{"compound": "monoclinic Pt2S2SeTe", "space_group": "#6", "system": "shear strain of +0.75% between the [010] and [100] directions", "method": "r2SCAN+D3(BJ)", "mean NN distance [Å]": 2.480, "shortest S–neighbor distance in the first coordination shell [Å]": 2.437, "maximum first-shell S–neighbour separation r_max [Å]": 2.480}
{"compound": "tetragonal Mg2Sc2Cu", "space_group": "#139", "system": "-1.5% axial strain along [100] at fixed cross-section", "method": "r²SCAN", "mean NN distance [Å]": 2.892, "shortest Mg–neighbor distance in the first coordination shell [Å]": 3.063, "maximum first-shell Mg–neighbour separation r_max [Å]": 3.278}